Calculated properties

amorphous Ga-Zn-O with Ga:Zn = 1:2, O atom (bonded to 3 Ga; 3.54 Å from the defect) at interstitial H (charge +1; as a hydroxyl; nearest metals Zn at 2.5 Å, Ga at 2.5 Å, Zn at 2.6 Å, Zn at 2.9 Å and Zn at 3.1 Å) by LAK on r²SCAN geometries (remark: such values missed their lab check; a learned potential made the glass) -> oxygen-17 quadrupolar coupling C_Q 5.20 MHz
amorphous Ga-Zn-O with Ga:Zn = 1:1, Ga atom (bonded to 5 O; 3.98 Å from the defect) at an O vacancy holding two H (charge +2; as one H on metal and a hydroxyl; the missing O was bonded to 2 Ga and 1 Zn; nearest metals Ga at 1.7 Å, Ga at 1.9 Å, Zn at 2.3 Å, Zn at 2.7 Å and Ga at 3.4 Å) by r2SCAN (remark: not checked against measurements; a learned potential made the glass; without the cell's charged background, about 0.2 eV higher per unit of positive charge; with the core hole its sign may differ) -> ΔEB(Ga 1s, initial state) with respect to the pristine-film Ga average 0.10 eV, Ga 1s binding energy shift in the initial-state approximation, relative to the same atom without the defect 0.19 eV
tantalum [P4_2/mnm, No. 136], diffusion of interstitial Ag by r2SCAN (remark: not checked against measurements; a lower path may be missing) -> highest saddle-point energy along the Ag diffusion path relative to bulk Ag 5.53 eV
bare Ga2O3(010) in its β phase, ordered monolayer of the phosphonic acid C8H19O3P (R-PO(OH)2 → RPO3H* + H*, R = octyl, H* on a surface anion), areal density 1.46 nm⁻², 1-molecule supercell by optB88-vdW on rev-vdW-DF2 geometries (remark: not checked against measurements; the uncoated surface has a lower, rebuilt form; protons moved, so the layer isn't quite the equation's product) -> energy change per molecule on reaction of the gas with the uncoated surface (negative if energy is released) -5.43 eV